Computed values

MS1 gives IrLaSbO6 in No. 163 a magnetic moment of 0.1 μB/atom. DFT (PBEsol) predicts that the thallium erbium sulfide TlErS2 in No. 194 has a magnetic moment of 0.7 μB/atom. rev-vdW-DF2 predicts that OsHBr2Cl4 in C2/m (-1% biaxial strain in the (100) plane) has a magnetic moment of 0.4 μB/atom. r2SCAN meta-GGA gives the Co-Cu compound Co2Cu7 in No. 162 (constrained to the Co2Pt7 lattice) a magnetic moment of 0.4 μB/atom.